First-principles data

| Formula | Symmetry | Theory | In quadrupolar coupling constant CQ (absolute value) [MHz] | Frequency of the uppermost In NQR line [MHz] | zz component of the Sb electric-field-gradient tensor in its principal axis system [×10²¹ V/m²] | Asymmetry parameter of the electric field gradient at Sb | Sb quadrupolar coupling constant CQ (absolute value) [MHz] | Frequency of the uppermost Sb NQR line [MHz] |
|---|---|---|---|---|---|---|---|---|
| La4InSb2 | I-42d | r2SCAN+rVV10 | 3.36 | 0.561 | 7.12 | 0.37 | 93.5 | 27.3 |